Computed values

When a sheet of Nb3Se2 [I4/mmm] (3 layers) is calculated with rVV10, the work function is 4.13 eV.